Computed values

monoclinic HfO2(-111) hydroxylated to 2.3 bridged and 2.3 terminal OH groups/nm², C atom (in C13H17HfO; bonded to H, 2 C and Hf; one of 8 alike) of the adsorbed product of the step O-H* + Hf(MeCp)2Me(OMe) → O-Hf(MeCp)2(OMe)* + CH4, surface concentration Γ = 0.76 nm⁻²
functional: HSE06 ΔSCF on r2SCAN+rVV10 geometries
remark: not checked against measurements; the product may have lower forms
core-level C 1s binding-energy shift (relative to C bonded to H, 2 C and Hf in gaseous Hf(MeCp)2Me(OMe), a mean over 4 such atoms): -0.03 eV

α-cristobalite SiO2(101) slab with single (Q3) silanols at a coverage of 4.9 nm⁻², C atom (in C7H15N2, which has no bond to the surface; bonded to N and 2 C; one of 2 alike) of reacted N,N'-dimethyl-2,4-pentanediimine (enamine) (turned into C7H15N2 (with H from the slab, with no bond to the surface)), surface concentration Γ = 0.61 nm⁻²
functional: r2SCAN ΔSCF on r2SCAN+rVV10 geometries
remark: not checked against measurements; other products may be lower
core-level C 1s binding-energy shift (relative to C bonded to N and 2 C in gaseous Hnacnac, a mean over 2 such atoms): 1.42 eV
initial-state part of the C 1s shift (relative to C bonded to N and 2 C in gaseous Hnacnac, a mean over 2 such atoms): 2.08 eV
final-state (screening) part of the C 1s shift (relative to C bonded to N and 2 C in gaseous Hnacnac, a mean over 2 such atoms): -0.66 eV

monoclinic ZrO2 (space group P2_1/c, monoclinic), defect pair of C replacing O and Al replacing Zr, charge +3, on the O site with 3 Zr at 2.05 to 2.16 Å, atom: C with 2 O at 1.27 to 1.32 Å and 1 Al at 1.94 Å, part of the defect
functional: HSE06 ΔSCF on r2SCAN geometries
remark: such values missed their lab check
C 1s XPS chemical shift vs. interstitial C (q = +4): -3.51 eV

pristine am-Al2O3 surface, C atom (in C2H5Zn; bonded to 2 H, C and Zn) of reacted ZnEt2 (split into C2H5Zn (on O) and C2H5 (on Al)), surface concentration Γ = 0.90 nm⁻²
functional: HSE06 ΔSCF on r2SCAN+rVV10 geometries
remark: not checked against measurements; one small patch, and a learned potential made the glass; other products may be lower
ΔEB(C 1s) vs. C bonded to 2 H, C and Zn in the free ZnEt2 molecule: -0.13 eV

hydroxylated wurtzite ZnO(10-10) slab with surface densities of 3.0 terminal OH, 3.0 bridging OH and 3.0 H2O per nm², C atom (in C9H24HfN3; bonded to 3 H and C; one of 3 alike) of the adsorbed product of the step O-H* + Hf(NEtMe)4 → O-Hf(NEtMe)3* + HNEtMe, surface concentration Γ = 0.75 nm⁻²
functional: HSE06 ΔSCF on r2SCAN+rVV10 geometries
remark: not checked against measurements; the product may have lower forms
C 1s binding energy shift relative to C bonded to 3 H and one C in gas-phase Hf(NEtMe)4: -0.95 eV